β-Si3N4(0001) with 6.0 OH and 6.0 NH per nm², surface O atom (bonded to Si, and to B of the adsorbate; accepting 2 H bonds from N; 0.1 Å below the adsorbate-free surface's top heavy atom) beside intact adsorbed BCl3, coverage 0.67 per nm²
functional: r2SCAN+rVV10
remark: the surface is metastable, as it has a lower form; a bond of the surface opens
O-Si bond distance: 1.61 Å
O(surface)-B(adsorbate) bond distance: 1.42 Å
shortest H···acceptor distance among hydrogen bonds accepted from N: 1.74 Å

the reaction MoBr4* + Si* → MoBr3* + SiBr* on Si-terminated Mo5Si3(110)
functional: RPBE//rev-vdW-DF2
remark: this method puts whole depositions too far uphill
reaction energy for separately adsorbed reactants and products: -1.86 eV

gas-phase ligand exchange Hf(N(CH3)2)3Cp + Al(CH3)3 → Hf(N(CH3)2)2(CH3)Cp + Al(N(CH3)2)(CH3)2
functional: ωB97M-V//ωB97X-D3(BJ)
remark: not checked against measurements
molar reaction enthalpy Δ_rH at T = 298 K: -0.8 kJ/mol
ΔG_rxn (100 °C, 1 bar): -0.6 kJ/mol
ΔG_rxn (200 °C, 1 bar): -1.4 kJ/mol
ΔG_rxn (300 °C, 1 bar): -2.3 kJ/mol
ΔG_rxn (400 °C, 1 bar): -3.4 kJ/mol

cubic scandium(III) oxide (No. 206), Al_Sc-Zr_Sc complex, q = +1, Sc sites with Sc–O = 2.12 Å (×6) and Sc–O = 2.08–2.16 Å (×6), respectively
functional: r²SCAN
net Bader charge of one scandium atom located 4.3 Å from the centre of the defect: 2.07 e
net Bader charge of one scandium atom located 4.5 Å from the centre of the defect: 2.07 e
net Bader charge of one scandium atom located 5.2 Å from the centre of the defect: 2.08 e

α-cristobalite SiO2(101) with 4.9 single silanols per nm², after adding 2.5 HF per nm², one impact of a neutral 50 eV Ar atom, incident along the normal, aimed at a point 0.1 Å from the highest Si atom, on a line that passes 0.65 Å from F 0.4 Å above the top and 0.10 Å from Si 1.1 Å below the top, slab at 0 K
functional: r2SCAN molecular dynamics
remark: the total energy wasn't well conserved; an atom too slow to escape was removed all the same; one trajectory, not a mean
kinetic energy of the remaining atoms at the end of the simulation (566 fs): 4.08 eV
final potential energy gain after 566 fs: 9.21 eV
cumulative energy removed by heat-bath damping at the end of the run (t = 566 fs): 34.93 eV

reaction Al(dmap)(CH3)2* → Al(dmap)(CH3)* + CH3* on Al-terminated NiAl(100), dmap: 1-dimethylamino-2-propoxide
functional: r2SCAN+rVV10//rev-vdW-DF2
remark: the same calculation in rev-vdW-DF2 missed its lab check; no saddle, as the path falls straight to the products
top of the proposed energy profile, referenced to the adsorbed reactant: 0.01 eV
apparent barrier along the proposed path, referenced to the gas-phase reactant: -2.45 eV

ferroelectric Pca2_1 Hf₀.₅Zr₀.₅O₂(001) film sandwiched between W(110) electrodes under short-circuit conditions, 8 cation planes thick, ordered alloy, bcc W strained to fit the film, abrupt single-domain model, polarization counted from cubic fluorite, polarized from bottom to top, with one added O atom in the bottom electrode, one per 79 Å², neutral cell
functional: PBEsol on r2SCAN+rVV10 geometries
remark: not checked against measurements; the added atom left the layer that it was put in
incorporation energy of the added O relative to O₂ at 0 K, uncorrected: -0.89 eV

F–Si(100)(2×1) with one Si–F bond per dimer atom, F atom (in CF2; bonded to C; one of 2 alike) of reacted CF2 (inserted into a surface Si-Si bond), adsorption density 0.85 nm⁻²
functional: r2SCAN ΔSCF on r2SCAN+rVV10 geometries
remark: not checked against measurements; other products may be lower
F 1s core-electron binding energy shift (ΔCEBE) relative to F bound to C in an isolated CF₂ molecule: -3.37 eV
initial-state contribution to the F 1s core-level shift relative to F bonded to C in gas-phase CF₂: -0.61 eV
final-state component ΔE_final of the F 1s shift from F bonded to C in CF₂ gas: -2.76 eV

unterminated 4H-SiC(11-20) surface, C atom (bonded to 2 O and C, and to C of the surface) of intact adsorbed acetic acid, adsorption density 0.93 nm⁻²
functional: r2SCAN+rVV10
remark: at best metastable, as a reacted form is lower
C-O bond length (min): 1.40 Å
C-O bond length (max): 1.45 Å
d(C–C): 1.51 Å
C–C bond distance to the substrate surface: 1.59 Å
perpendicular height above the outermost heavy atom of the adsorbate-free substrate: 1.4 Å

amorphous HfO2 with 6.7 OH per nm², C atom (in C4H10O3P; bonded to 3 H and C) of reacted BuPO3H2 (split into C4H10O3P (on Hf) and H (on O)), coverage 0.42 per nm²
functional: HSE06 ΔSCF on r2SCAN+rVV10 geometries
remark: its lab check passed, but had no case like this; one small patch, and a learned potential made the glass; other products may be lower
BE(C 1s) relative to E_vac of the surface prior to adsorption (single-line experimental calibration): 289.59 eV

α-quartz germanium oxide, Al_Ge-Hf_Ge complex, charge 0, spin 1/2, about C1 symmetry, nucleus: Ge with 4 O at 1.73 to 1.75 Å, 3.62 Å from the atom with the most spin
functional: PBEsol on HSE06 geometries
remark: HSE06, which gave the structure, may spread the hole too far; the isotropic part lacks core polarization
⁷³Ge Fermi contact hyperfine interaction: 7.90 MHz
uniaxial part (A∥ − A_iso)/2 of the Ge-73 hyperfine tensor: -0.07 MHz

amorphous AlF₃, reaction Al* + 3 F* + 2 CO(g) → Al vacancy + AlF3(CO)2(g) at a top Al atom (originally bonded to 5 F), surface unit cell of 1.39 nm²
functional: rev-vdW-DF2//r2SCAN+rVV10
remark: not checked against measurements; one site of one small amorphous model
energy of the overall reaction per atom removed: 2.70 eV

palladium silicide (No. 189), C bound to the Pd vacancy, symmetry-distinct Pd site of lowest energy, 2 C–Si and 2 C–Pd contacts, vacancy creation included, C via conversion of CH₄ to H₂, elemental Pd reservoir
functional: PBEsol on rescaled r2SCAN geometries
remark: not checked against measurements
E_sol (no ZPE): 5.45 eV
energy of solution corrected for zero-point vibrations using r2SCAN frequencies: 4.88 eV

hydrogenated amorphous SiCN with 21 atomic percent hydrogen (simulated as Si₄₆N₃₂C₂₆H₂₈), one H2O molecule, at one cell's bottleneck, in a ring of 10 Si, 6 C and 4 N atoms, centred 1.71 Å from the nearest atom of the undisturbed glass, closest contact H to H 1.60 Å
functional: r2SCAN on r2SCAN+rVV10 geometries
remark: not checked against measurements; the glass is a bond-switching model; for the intact gas, which may also react with the glass
energy barrier for permeation from the gas phase to the highest saddle point on the most favourable path through the glass: 0.16 eV
diffusion barrier (highest point on the lowest-barrier path through the glass, relative to the lowest-energy site): 1.20 eV

hafnon (hafnium orthosilicate), N_O-P_Si complex, charge +1, spin 1/2, about Cs symmetry, nucleus: N with 1 P at 1.63 Å and 2 Hf at 2.24 to 2.32 Å, part of the defect and with the most spin
functional: HSE
¹⁴N isotropic hyperfine coupling constant: 24.7 MHz
nitrogen-14 anisotropic hyperfine parameter (A∥ − a)/2: 38.7 MHz
C_Q(¹⁴N): 5.41 MHz
electric field gradient asymmetry parameter: 0.73
local spin population from Voronoi analysis: 0.838 electrons
PAW-sphere s spin population of the atom: 0.019 electrons

gaseous Pt(CH3CH2O)(CH3)2Cp
functional: ωB97X-D3(BJ)
dipole moment μ: 3.37 D

an interstitial O2 molecule in amorphous In-Ga oxide (In:Ga = 1:5), Fermi level at the conduction band minimum, against O2 gas
functional: HSE
remark: a learned potential made the glass; not checked against measurements, and a related check on crystals missed; without dispersion
site-to-site spread (1σ) in formation energy next to voids for charge state 0: 0.30 eV
site-to-site spread (1σ) in formation energy next to voids for charge state -1: 0.32 eV
site-to-site spread (1σ) in formation energy next to voids for charge state -2: 0.34 eV

boron nitride (No. 216), B_N, total magnetic moment 1 μB for q = +1 and 2 μB for q = 0
functional: DD-r2SCAN
remark: the spin is unsure; other motions may carry the capture; such barriers missed their lab check, and real ones can be far lower
ΔE_b for h⁺ capture (Marcus), initial charge state 0: 0.07 eV

solid Sr(C13H25N2)2 (C13H25N2 has SMILES CC(=CC(C)=NC(C)(C)C)[N-]C(C)(C)C), molecular solid, P21/c, 4 f.u. per primitive cell
functional: rev-vdW-DF2
remark: this method missed its lab check on differences between like compounds; this functional's sublimation energies depend on the pseudopotentials
vibrationless sublimation energy Δ_subE at 0 K: 149.8 kJ/mol
subl. enthalpy (298 K, ΔE_static − 2RT approximation): 144.9 kJ/mol
cohesive energy of the crystal relative to unrelaxed molecules: 157.8 kJ/mol
energy change on relaxing an isolated molecule from its crystal geometry: -8.0 kJ/mol

gas-phase reaction Nb((CH3)3CN)(N(CH3)2)3 → Nb((CH3)3CN)(CH3NCH2)(N(CH3)2) + HN(CH3)2
functional: transition-state theory on ωB97M(2)//PBE0-D3(BJ) with Lindemann falloff
remark: the same calculation in ωB97M-V missed its lab check on main-group rates; the saddle lies below the separated products
log10 of the upper-bound rate coefficient in s⁻¹ (300 °C, 100 Pa N₂ buffer gas): -2.0

ordered Hf₀.₅Zr₀.₅O₂ (No. 7), Y_Zr-Hᵢ complex, total magnetic moment 1 μB for q = -1 and 0 μB for q = -2, metastable configuration at q = -1
functional: DD-r2SCAN
remark: one charge is never the lowest (negative U); the host also self-traps holes; such barriers missed their lab check, and real ones can be far lower
classical hole capture barrier at charge -2 from the configuration coordinate diagram: 0.30 eV
ΔE_b for h⁺ capture (Marcus), initial charge state -2: 0.04 eV

amorphous indium gallium oxide with an atomic In:Ga ratio of 2:1, Ga atom (bonded to 4 O; to 5 O without the defect; 4.00 Å from the defect) at an O vacancy (charge 0; the missing O was bonded to 2 In and 1 Ga; nearest metals In at 1.7 Å, In at 1.9 Å, Ga at 2.0 Å, In at 3.6 Å and In at 3.8 Å)
functional: r²SCAN
remark: such values missed their lab check; a learned potential made the glass
⁷¹Ga quadrupole coupling constant (C_Q): 22.4 MHz
quadrupolar asymmetry parameter η_Q: 0.14

Ru₂Al₃ (No. 139), freestanding 2.14-nm-thick (001)-oriented thin film, slab of 15 atomic layers cleaved to leave Al 1.26 Å above the underlying Ru plane on each face
functional: PBEsol on rescaled r2SCAN geometries
electronic density of states at the Fermi energy, N(E_F): 0.221 states/(eV atom)

the reaction WOCl4* → WCl4* + O* on Si-terminated tetragonal WSi2(112) precovered with 14.5 Si per nm², 1.24 nm² cell
functional: RPBE//rev-vdW-DF2
remark: the barrier may be too high, as the path starts above the reactants' lowest state; the saddle has no imaginary mode on a rigid slab; the search may have missed a lower arrangement of the layer; further bonds break past the saddle
transition-state level on the energy profile, with the gas-phase reactant as zero: 0.33 eV

amorphous In-Zn oxide (In:Zn = 1:5), O atom (of those within 4 Å) whose 1s level changes most at an O vacancy (charge +2)
functional: r2SCAN with half a core hole
remark: such values missed their lab check; a learned potential made the glass; some sites aren't minima in HSE06; some sites include a lasting rearrangement of the glass
O K-edge XAS onset energy averaged over 25 sites (at a cross section of 0.25 Mb, broadened by 1 eV, aligned to the experimental ZnO peak): 531.49 eV
O K-edge XANES onset energy (minimum across 25 sites, 0.25 Mb cross-section criterion, 1 eV broadening, energy scale aligned with the measured ZnO peak): 529.83 eV
max E_onset of the O K edge (25 sites, σ_abs = 0.25 Mb, broadening 1 eV, aligned to exp. ZnO peak): 532.09 eV
standard deviation (1σ) of the O K-edge absorption onset over 25 sites: 0.47 eV
site-averaged oxygen K-edge X-ray absorption onset for the 3 atoms bound to 2 indium and 2 zinc (taken at 0.25 Mb after 1 eV broadening and calibration to the experimental peak of ZnO): 531.28 eV
site-averaged oxygen K-edge X-ray absorption onset for the 11 atoms bound to 1 indium and 3 zinc (taken at 0.25 Mb after 1 eV broadening and calibration to the experimental peak of ZnO): 531.33 eV

parallel-stacked bilayer CdCl₂ (AbC AbC), sites labeled bottom to top, uppercase for anions and lowercase for cations
functional: rev-vdW-DF2 with spin-orbit coupling
remark: not checked against measurements
valence band edge E_v at the zone centre relative to the vacuum above the top surface: -8.072 eV
VBM weight on layer 1 from the bottom: 50 %
VBM weight on layer 2 from the bottom: 50 %
CBM energy at the Γ point referenced to the top-surface vacuum level: -4.473 eV
CBM weight on layer 1 from the bottom: 50 %
CBM weight on layer 2 from the bottom: 50 %

dissociation of SiClN(C(CH₃)(NCH₃))(CH₃)* into Me-amd* and SiCl* on Co/Si-terminated CoSi₂(110), Me-amd: N,N'-dimethylacetamidinate
functional: RPBE//rev-vdW-DF2
forward activation barrier from the adsorbed reactant: 0.24 eV

anatase titania, V_Ti, total magnetic moment 1 μB for q = -1 and 0 μB for q = -2, metastable configuration at q = -2
functional: r²SCAN
remark: one charge is never the lowest (negative U); such values missed their lab check
relaxation energy in charge state -1, from the equilibrium geometry of charge state -2: 1.24 eV
Huang–Rhys factor in charge state -1, starting from the geometry of charge state -2: 24
effective phonon frequency ħΩ for charge state -1 in the -1/-2 configuration coordinate diagram: 46 meV
relaxation energy in charge state -2, from the equilibrium geometry of charge state -1: 1.27 eV
Huang–Rhys factor in charge state -2, starting from the geometry of charge state -1: 22
effective phonon frequency ħΩ for charge state -2 in the -1/-2 configuration coordinate diagram: 52 meV

defect complex of an oxygen vacancy and an added sulfur atom near the a-HfO₂/a-Al₂O₃ heterointerface, depth in a-Al₂O₃ = 0.1 Å, relative to interface 1
functional: HSE
remark: one site in one model; its depth differs with its charge
total spin magnetic moment (q = +2): 0.00 μ_B
length of the shortest bond formed by the S atom, with O, charge state +2: 1.725 Å
IAO charge on the sulfur atom (q = +2): 0.06 e

tetragonal SrTiO3 (I4/mcm), Al on Ti's site next to a vacancy of O, charge +2, spin 1/2, on the O site with 4 Sr and 2 Ti at a mean 2.49 Å, about C1 symmetry, nucleus: O with 2 Ti at 1.93 to 2.00 Å and 3 Sr at 2.60 to 2.81 Å, 2.89 Å from the atom with the most spin, mean of 2 alike
functional: HSE
remark: some of the distortion may be the host's own
p contribution to the site's PAW-sphere spin magnetisation: 0.021 electrons

unsupported ultrathin film of rutile-phase SnO₂ (P42/mnm) consisting of 2 cation planes parallel to (101), adsorbate-free
functional: one-shot HSE06 on r2SCAN+rVV10 orbitals and geometries
remark: not checked against measurements; the k-mesh can miss a band edge
VBM depth below the mean vacuum level of the two faces: 8.49 eV
mean electron affinity of the two faces: 6.02 eV
calculated band gap (counting any surface states): 2.5 eV

cluster of 3 Ti atoms on Mo(110) precovered with 0.5 ML of O at threefold sites in a (2×1) pattern, putative global minimum, including any reaction with the surface
functional: r2SCAN+rVV10
remark: it reacts with the surface, and a lower structure may well be missing
r_min(Ti-Ti) within the cluster: 2.91 Å
d_min(O_surf): 1.80 Å
net Bader charge of the cluster: 4.87 e
sum of the Hirshfeld spin moments of the cluster atoms: 0.0 μ_B
adhesion energy of the cluster to the support, without cluster relaxation energy (positive = attractive): 15.80 eV